When SrZn (space group Cmcm) is calculated with DFT (PBEsol), the intrinsic resistivity at 300 K is 35.7 uOhm cm.

When MgCN₂ (magnesium carbodiimide) (space group P6₃/mmc) (at 1.5 GPa) is calculated with HSE06 hybrid DFT, the theoretical E_g (direct) is 5.363 eV.

We ran DFT (PBEsol) on Na₂BaSnO₄ (space group I-42m) and found that its average volume per atom is 15.8 Å^3/atom.

When LaV₂Si₂C (space group P4/mmm) is calculated with BEEF-vdW, the electronic density of states near the Fermi level (within about 0.2 eV) is 0.643 states/eV per atom.

We ran DFT (PBEsol) on super-Cmcm indium monoantimonide and found that its lattice constant a is 6.020 angstrom, its b is 6.233 angstrom, its unit-cell parameter c is 17.27 angstrom, its D_calc is 7.272 g cm⁻³, its average nearest-neighbor distance is 2.990 angstrom and its shortest bond length from In to its first coordination sphere is 3.010 angstrom. In experiments on InSb (F-43m), the density is 5.77 g/cm³ (300 K).

We ran PET-OMat-S+D3(BJ) (machine-learned potential) on K₂PbSe₂O₈ (space group R-3m) (-1.6% biaxial strain in the (11-20) plane) and found that its strain-induced change in total energy is 2.077 meV/atom and its ⟨σ_∥⟩ (tension positive) is -1.345 GPa.

When CaAl2C2 (space group P-3m1) (-1.2% biaxial strain in the (0001) plane) is calculated with PBE0, the theoretical bandgap energy is 2.28 eV.

We ran PBEsol+D3(BJ) on CaZnPb (space group P63mc) (at 0.5 GPa) and found that its theoretical bandgap energy is 0.00 eV.

We ran WC on RuIr₅ (space group Cmmm) (+1% biaxial strain in the (001) plane) and found that its electronic density of states near the Fermi level (within about 0.2 eV) is 0.892 states/eV per atom.

When InAl₃AsSb₃ (space group R3m) is calculated with PET-OMAD-S (machine-learned potential) (remark: without LO-TO splitting), the highest Γ-point phonon frequency is 340 1/cm.

We ran HSE06 hybrid DFT on Cu₃Rh₂Pt (space group P3m1) (on the lattice of Ru3Rh2Pt) and found that its theoretical bandgap energy is 0.00 eV.

When LaYO₂Te (space group I4mm) is calculated with LDA (VWN), the hole eff. mass (directional harmonic avg.) is 0.462 m₀.

We ran DFT-LDA on AgGa2AsTe2 (space group I-4m2) and found that its E_f is -0.22 eV atom⁻¹.

When W₃TaSi₂C₆ (space group P3m1) is calculated with r2SCAN meta-GGA, the D_calc is 9.775 g cm⁻³, the average nearest-neighbor distance is 1.972 angstrom, the lattice constant a is 3.156 angstrom, the unit-cell parameter c is 16.95 angstrom and the mean distance d_avg of the 4 nearest atoms from the Ta site is 2.067 angstrom.

When Ta₂CrFe (space group Fm-3m) is calculated with r2SCAN+rVV10, the average volume per atom is 14.2 Å^3/atom.

When Ag₂CdVTe₄ (space group I-42m) is calculated with r2SCAN meta-GGA, the magnetization M is 0.13 μB/atom.

We ran DFT (PBEsol) on Si₃GeSn₂ (space group P3m1) and found that its E_f is 0.12 eV atom⁻¹.

When NbWSe₂Te₂ (space group P3m1) is calculated with r2SCAN+rVV10+SOC, the electronic density of states near the Fermi level (within about 0.2 eV) is 0.523 states/eV per atom.

We ran HSE06 hybrid DFT on PtNiCu2 (space group Pmm2) and found that its average volume per atom is 12.9 Å^3/atom.

When RbZnSbCl₆ (space group P312) is calculated with DFT (PBEsol), the lowest zone-center optical phonon frequency (negative if imaginary) is 18.82 1/cm, the relative permittivity ε_r (electronic contribution, averaged over directions) is 3.261, the directionally averaged long-wavelength refractive index is 1.806 and the Δn (n_e − n_o) is -0.232.

We ran vdW-DF3-opt1 on CsBeAs (space group P-6m2) and found that its average volume per atom is 25.6 Å^3/atom.

When Pb₄S₂SeTe (space group Cm) is calculated with optB88-vdW (remark: doubtful: it relaxed to a cell whose proportions differ from the given one's by over 8%), the electron effective mass m* is 0.45 m₀.

When CsIrSe2 (space group P-3m1) is calculated with HSE06 hybrid DFT, the average volume per atom is 25.6 Å^3/atom.

We ran DFT (PBEsol) on Na₂HOCl (space group P2₁/m) and found that its electron effective mass m* is 0.42 m₀.

We ran WC on FeSi (space group Pm-3m) (+2% biaxial strain in the (111) plane) and found that its average volume per atom is 10.6 Å^3/atom.

We ran HSE06 hybrid DFT on CaSc₂ZrO₆ (space group R-3) and found that its average volume per atom is 14.1 Å^3/atom.

We ran DFT-LDA on PbAg₂Se₂ (space group P-3m1) (remark: doubtful: it includes the strain energy of another functional's geometry) and found that its E_f is -0.15 eV atom⁻¹.

We ran rev-vdW-DF2 on Mo₃Rh₅ (space group Amm2) and found that its E_f is -0.22 eV atom⁻¹.

When CrNiO3 (space group R-3) is calculated with CHGNet 0.3.0 (machine-learned potential), the bulk modulus is 129 GPa.

We ran PET-OMat-S+D3(BJ) (machine-learned potential) on Pb₂Ca₂IBr₇ (space group Cm) (remark: without LO-TO splitting) and found that its highest Γ-point phonon frequency is 210 1/cm.

When CaNiCu₄ (space group P-6m2) is calculated with DFT (PBEsol), the theoretical bandgap energy is 0.00 eV.

When Sc₆TaNbO₂ (space group Fm-3m) is calculated with optB88-vdW, the average volume per atom is 17.2 Å^3/atom.